With r2SCAN meta-GGA, we obtain for interstitial Cu (Cu_i) in rhombohedral AlF3 (remark: the spin is unsure; a lower state may be missing) a number of unpaired electrons per defect of charge +2 of 1, a number of unpaired electrons per defect of charge +1 of 0.0, a number of unpaired electrons per defect of charge 0 of 1, a number of unpaired electrons per defect of charge -1 of 0.0, a Cu local moment for q = +2 (PAW sphere) of 0.81 Bohr magnetons and a Cu local moment for q = 0 (PAW sphere) of 0.33 Bohr magnetons. Calculations on the reaction SiH2Cl2(g) → SiH2Cl* + Cl* (dissociative adsorption; the two halves go to the two atoms of one dimer) at whichever two nearby dimer atoms give the lowest path (bare Si and bare Si) on clean Si(001) 2×1 (2.36 nm² cell) with transition-state theory on rev-vdW-DF2//r2SCAN+rVV10 (remark: r2SCAN+rVV10 missed its lab check on barriers) yield a log₁₀ of the first-order rate constant for reaction from the adsorbed state, in s⁻¹, at 800 °C of 11.5 and a log₁₀ of the first-order rate constant for reaction from the adsorbed state, in s⁻¹, at 1000 °C of 11.6. With transition-state theory on r2SCAN-D4//PBE0-D3(BJ), we obtain for the gas-phase reaction TiCp2Me2 + HF → TiCp2MeF + CH4 (remark: not checked against measurements; the barrier from the reactants' complex may be much higher) a log10 of the rate per molecule in s⁻¹ at a co-reactant partial pressure of 100 Pa and 200 °C of 1.0, a log10 of the rate per molecule in s⁻¹ at a co-reactant partial pressure of 100 Pa and 300 °C of 1.3 and a log10 of the rate per molecule in s⁻¹ at a co-reactant partial pressure of 100 Pa and 400 °C of 1.5. With r2SCAN+rVV10//rev-vdW-DF2, we obtain for the surface reaction between Al(CH3)3* and WCl6* giving Al(CH3)3Cl* and WCl5* on tungsten (110) (remark: this method puts whole depositions too far uphill; a bond is so stretched that an adsorbate may be little more than its pieces) a ΔE of reaction with adsorbates at infinite separation of -4.11 eV. With harmonic transition-state theory on r2SCAN+rVV10//rev-vdW-DF2, we obtain for SiH2Cl* → SiHCl* + H* on the Si-terminated tetragonal MoSi2(112) surface (remark: the same calculation in rev-vdW-DF2 missed its lab check on barriers; no saddle, as the path falls straight to the products) a log10 of the forward rate coefficient in s⁻¹ at 200 °C of 8.2, a log10 of the forward rate coefficient in s⁻¹ at 300 °C of 8.9, a log10 of the forward rate coefficient in s⁻¹ at 400 °C of 9.3 and a 300 °C reverse rate constant per site at unit coverages, log10(k/s⁻¹) of 5.5. Calculations on a two-atom system of uncharged Li and Pt in free space (lowest electronic state found, head-on collision, by centre-of-mass energy) with scalar-relativistic MP2 (remark: not checked against measurements) yield a minimum internuclear distance at a collision energy of 300 eV of 0.538 Å, a minimum internuclear distance at a collision energy of 1000 eV of 0.355 Å and a minimum internuclear distance at a collision energy of 3000 eV of 0.2224 Å. With rev-vdW-DF2, we obtain for one Mg atom on free-standing monolayer 1H-NbS2 with one S vacancy in the upper face (at the transition state for passing through) a height above the mid-plane of the sheet of 0.08 Å, a Bader charge on the Mg atom of 1.61 e, a μ_Mg (Hirshfeld) of 0.00 Bohr magnetons, a total spin magnetic moment of 0 Bohr magnetons, a distance of closest approach between Mg and S atoms of 2.36 Å and a distance of closest approach between Mg and Nb atoms of 3.09 Å. Calculations on the band of the umbrella of CH3 bonded to Si (one mode per cell) at the reacting site after the step O-H* + SiMe2(NMe2)2 → O-SiMe(NMe2)2* + CH4 on amorphous SiO2 slab bearing 4.1 OH per square nanometer of surface (1.5 nm² cell) with r2SCAN+rVV10 (remark: such values missed their lab check in r2SCAN+rVV10; one small patch, and a learned potential made the glass; the product may have lower forms) yield a wave number (harmonic) of 1277 cm^-1 and a harmonic vibrational frequency upon H-to-D isotopic substitution of 1016 cm^-1.